DFT results

EuNiAs2 (Cmcm) | r2SCAN | electron occupation of the 5d subshell per europium atom 1.8 | electron occupation of the 4f subshell per europium atom 6.8 | europium 4f band centre (filled states only, Fermi level at zero) -0.47 eV | electron occupation of the 3d subshell per nickel atom 8.8 | nickel 3d band centre (filled states only, Fermi level at zero) -2.26 eV | electron occupation of the 4s subshell per arsenic atom 1.6
La8Ga2Sb (C2/m) | r2SCAN | size of the Sb NMR quadrupolar coupling C_Q 63.9 MHz | highest zero-field quadrupole resonance frequency of the Sb nuclei 17.6 MHz
ZnBeTe2 (Pna21) | r2SCAN+rVV10 | electron density-of-states effective mass 1.9 mₑ | electron effective density of states (Nc) at 300 K 6.7e+19 cm⁻³ | gap to the next-higher conduction band 0.00 eV | hole effective mass m_h* 0.65 mₑ | density of states effective mass of holes 0.98 mₑ | valence band effective density of states N_v at 300 K 2.4e+19 cm⁻³
BaIn2Sb (P4mm) | r2SCAN+rVV10 | mean atoms-in-molecules (AIM) basin volume for Ba 29.2 Å3 | mean atoms-in-molecules (AIM) basin volume for In 31.2 Å3 | mean atoms-in-molecules (AIM) basin volume for Sb 41.0 Å3
C24H38N8O8 (P-1) | HSE06 | calculated band gap 3.42 eV
HfIrPt (Cmcm) | r2SCAN | DOS at the Fermi level 0.59 per eV per atom
Sr2MgAl7 (P-4m2) | r2SCAN | single-crystal elastic constant C11 92.4 GPa | single-crystal elastic constant C12 34.8 GPa | single-crystal elastic constant C13 28.2 GPa | single-crystal elastic constant C33 126 GPa | single-crystal elastic constant C44 42.5 GPa | single-crystal elastic constant C66 36.6 GPa
MgZn3Al12 (P4/mmm) | r2SCAN | spectral position of the reflectivity minimum 700 nm | reflectivity at the dip wavelength 79 %
Sc3Ir2 (P-3m1) | r2SCAN | spectral reflectance R(λ) at 450 nm 50 % | spectral reflectance R(λ) at 550 nm 53 % | spectral reflectance R(λ) at 633 nm 49 % | spectral reflectance R(λ) at 650 nm 48 %
Cu3Ni(OH)6Br2 (R-3m) | r2SCAN+U | E(VB) − E(VB−1) in the spin channel of the valence-band maximum 0.01 eV
MgCd2(PO4)2 (P-1) | r2SCAN | ΔE(VB1–VB2) 0.06 eV
Hf3Cu2Au (P4mm) | r2SCAN | shear modulus μ 52.8 GPa | E 141 GPa | Poisson ratio (ν) 0.33 | theoretical density 13.5 g cm⁻³ | hydrostatic bulk modulus 139 GPa | universal anisotropy index A^U 0.55
Y4Bi2AsS (P2/m) | r2SCAN+rVV10 | ⟨q_Bader⟩(Y) 1.74 e | ⟨q_Bader⟩(Bi) -1.69 e | ⟨q_Bader⟩(As) -1.95 e | ⟨q_Bader⟩(S) -1.61 e
BaSm2Ti3O10 (Cmcm) | HSE06 (remark: 4f levels left out) | calculated band gap 3.54 eV
YMgAgGa (F-43m) | r2SCAN | ⟨q_Bader⟩(Y) 1.54 e | ⟨q_Bader⟩(Mg) 1.52 e | ⟨q_Bader⟩(Ag) -1.46 e | ⟨q_Bader⟩(Ga) -1.60 e
VO(AsO4) (Pna21) | r2SCAN | electron occupation of the 2p subshell per oxygen atom 4.8 | occupied O 2p band centre relative to the VBM -2.46 eV
Y3Zn8Ga3 (Immm) | r2SCAN | absorption cross section per unit volume of a small sphere in water from 400 to 700 nm 16 μm²/μm³ | absorption cross section per unit volume of a small sphere in water from 700 to 1350 nm 4.1 μm²/μm³
C5H7Br3N2 (P21/c) | r2SCAN+rVV10 | E_hull 252 meV per atom | energy of cohesion 4.18 eV per atom | theoretical density 2.59 g cm⁻³
La21Mn8C12Sb7 (Fm-3m) | r2SCAN | net magnetization 0.00 Bohr magnetons per atom
La2CuIn (P4/mmm) | r2SCAN | size of the Cu NMR quadrupolar coupling C_Q 3.86 MHz | highest zero-field quadrupole resonance frequency of the Cu nuclei 1.93 MHz | EFG tensor eigenvalue V_zz for In -9.86 ×10²¹ V/m² | EFG asymmetry parameter η at the In site 0.00 | size of the In NMR quadrupolar coupling C_Q 184 MHz | highest zero-field quadrupole resonance frequency of the In nuclei 30.7 MHz
LiTb5Sn3 (P63/mcm) | r2SCAN | CIELAB lightness L* 74 | CIELAB a* (+ red, − green) 1 | color parameter b* 5 | C* 5
MgAl2S4 (R-3m) | r2SCAN+rVV10 | bandgap pressure coefficient α_P -24.1 meV/GPa | calculated band-gap deformation potential dE_g/d ln V 0.91 eV | hydrostatic bulk modulus 37.9 GPa
MgNb4VO12 (P1) | r2SCAN+U | EFG tensor eigenvalue V_zz for Mg 1.67 ×10²¹ V/m² | EFG asymmetry parameter η at the Mg site 0.51 | size of the Mg NMR quadrupolar coupling C_Q 8.03 MHz | highest zero-field quadrupole resonance frequency of the Mg nuclei 2.30 MHz | EFG tensor eigenvalue V_zz for V 2.41 ×10²¹ V/m² | EFG asymmetry parameter η at the V site 0.35
Sc5Rh6Sn (Immm) | r2SCAN | EFG tensor eigenvalue V_zz for Sn 1.72 ×10²¹ V/m² | EFG asymmetry parameter η at the Sn site 0.01